First-principles data

In4GaN5 in C2/m
functional: HSE06
⟨d_NN⟩ (In site, 6-fold coordination): 2.303 Å

Ge2BiInTe5 in Cm
functional: r²SCAN
⟨d_NN⟩ (In site, 6-fold coordination): 3.100 Å

monoclinic ordered In2Se2.5S0.5 in Pm
functional: HSE06
⟨d_NN⟩ (In site, 6-fold coordination): 2.804 Å

monoclinic Na2InScSeS3 in Pm
functional: r²SCAN
⟨d_NN⟩ (In site, 6-fold coordination): 2.669 Å